Computed values

Within r2SCAN, neutral C in an interstitial position in Ni2VSi3 (No. 115) (24 atoms per supercell, pure elements as reference) (remark: doubtful: it includes the strain energy of another functional's geometry) is found to have an E_form of 1.61 eV.
Neutral N in an interstitial position in ScBa2P2 (No. 15) (30 atoms per supercell, pure elements as reference) was studied in BLYP (remark: doubtful: it includes the strain energy of another functional's geometry), where its E_form equals -1.18 eV.
Within HSE06+D3(BJ), a neutral Ta self-interstitial in ZrTaS4 (No. 10) (24 atoms per supercell, pure elements as reference) (remark: doubtful: it includes the strain energy of another functional's geometry) is found to have an E_form of -0.42 eV.
Within HSE06, a neutral vacancy on the B sublattice in GaIn4B2As7 (No. 44) (28 atoms per supercell, pure elements as reference) (remark: doubtful: it includes the strain energy of another functional's geometry) is found to have an E_form of 0.58 eV.
Within PBEsol, neutral Xe in an interstitial position in VInCaF6 (No. 149) (27 atoms per supercell, pure elements as reference) is found to have an E_form of 1.64 eV.
A neutral vacancy on the S sublattice (site 6 of 7) in VW3S7Se (No. 156) (36 atoms per supercell, pure elements as reference) was studied in HSE06+D3(BJ) (remark: doubtful: it includes the strain energy of another functional's geometry), where its E_form equals 4.02 eV.
A neutral Sr antisite on the Ca site (next to 4 Ba and 8 Ca) in Ca5Sr4Ba4 (No. 2) (26 atoms per supercell, pure elements as reference) was studied in r2SCAN+SOC (remark: doubtful: it includes the strain energy of another functional's geometry), where its E_form equals -0.03 eV.
Within MS2, a neutral Si antisite on the Sn site in Si2GeSn (No. 24) (32 atoms per supercell, pure elements as reference) (remark: doubtful: it includes the strain energy of another functional's geometry) is found to have an E_form of -0.19 eV.
Within HSE06, a neutral Pb antisite on the Sr site in Pb2SrO2Cl2 (No. 12) (28 atoms per supercell, pure elements as reference) (remark: doubtful: it includes the strain energy of another functional's geometry) is found to have an E_form of 4.22 eV.
Within HSE06, a neutral vacancy on the Ta sublattice (13-fold site) in CrTa3 (No. 123) (32-atom cell, Cr-rich growth conditions) (remark: doubtful: it includes the strain energy of another functional's geometry) is found to have an E_form of 4.24 eV.
A neutral vacancy on the In sublattice (site 5 of 7) in In7P5As2 (No. 1) (28 atoms per supercell, pure elements as reference) was studied in LDA (remark: doubtful: it includes the strain energy of another functional's geometry), where its E_form equals 4.12 eV.
Within r2SCAN+SOC, a neutral vacancy on the Si sublattice (site 2 of 3) in MoTa4Si3C8 (No. 156) (48 atoms per supercell, pure elements as reference) is found to have an E_form of 3.12 eV.